Calculated properties

compound & system & method & remark & result \\
\hline
mono-H-terminated Si(100)-(2×1) (one H bonded to each dimer atom) & etch step (*Si)2(*SiH)SiH + HBr(g) → (*Si)2(*SiH)SiBr + H2(g) (HBr replacing H), 1.18 nm² cell & ωB97M-V//r²SCAN+rVV10 & r2SCAN+rVV10 missed its lab check on barriers & intrinsic activation energy (relative to the adsorbed reactant) 1.27 eV; transition-state energy relative to the separated reactants 1.09 eV; Ea,rev (from the adsorbed products) 2.02 eV; overall energy barrier, desorption included (largest energy rise from any state to any later state) 1.27 eV \\
α-cristobalite SiO₂(101) surface with 4.9 NH₂ groups per nm² & reaction aniline → NHPh* + H* (by N-H scission, opening one of the surface's Si-O bonds), 1.63 nm² cell & ωB97M-V//r²SCAN+rVV10 & r2SCAN+rVV10 missed its lab check on barriers; the slab has a lower form; the surface is metastable, as it has a lower form & Ea from the adsorbed state 2.28 eV; transition-state energy relative to the separated reactants 1.53 eV \\
amorphous Si₃N₄ with 4.3 NH₂ and 4.3 NH per 100 Å² of surface & reaction N-H* + Si2Cl6 → N-Si(SiCl3)Cl2* + HCl, 1.16 nm² cell & HSE06-D3(BJ)//r²SCAN+rVV10 & r2SCAN+rVV10 missed its lab check on barriers; includes a surface proton's move; its edge-sharing tetrahedra may be unusually reactive; one patch of a glass that a learned potential made; the slab has a lower form & Ea from the adsorbed state 0.76 eV \\
TiN (100), bare & reaction Ru(EtCp)(dmpd) → C14H19Ru* + H* (by C-H scission, with the H going to the surface's N; Ru(EtCp)(dmpd) = (2,4-dimethylpentadienyl)(ethylcyclopentadienyl)ruthenium), 1.16 nm² cell & optB88-vdW//r²SCAN+rVV10 & r2SCAN+rVV10 missed its lab check on barriers & Ea from the adsorbed state 1.19 eV; transition-state energy relative to the separated reactants 0.00 eV \\
(0001) face of 4H-SiC with every outermost silicon atom terminated by a single OH & etch step (*C)3Si(OH) + HCl(g) → (*C)3SiCl + H2O(g) (HCl replacing OH), 0.98 nm² cell & HSE06-D3(BJ)//r²SCAN+rVV10 with a ωB97M-V cluster correction & r2SCAN+rVV10 missed its lab check on barriers; on the hexagonally stacked one of this polytype's two terraces; the saddle may be that of another motion & energy barrier from the adsorbed reactants to the transition state 2.74 eV; transition-state energy relative to the separated reactants 2.47 eV; reverse barrier height measured from the adsorbed product state 2.53 eV \\
H-terminated Si₀.₅Ge₀.₅(100)-(2×1) (one H per dimer atom) & reaction Ge-H* + Si2H6 → Ge-SiH3* + SiH4, 1.22 nm² cell & HSE06-D3(BJ)//r²SCAN+rVV10 & r2SCAN+rVV10 missed its lab check on barriers; one random arrangement of the alloy & Ea from the adsorbed state 2.17 eV; transition-state energy relative to the separated reactants 1.62 eV \\